Calculated properties

* h-boron nitride [P63/mmc], V_N–Si_B center, at the measured lattice, charge -1, spin 1/2, about C2 symmetry, nucleus: B with 3 N at 1.43 to 1.47 Å, 3.02 Å from the atom with the most spin, mean of 2 alike: HSE06 ¹¹B quadrupolar coupling constant CQ 3.59 MHz, asymmetry parameter η 0.21, Voronoi atomic spin population ρ 0.006 electrons, spin-up minus spin-down s occupation in the atom's PAW sphere 0.001 electrons, spin-up minus spin-down p occupation in the atom's PAW sphere 0.003 electrons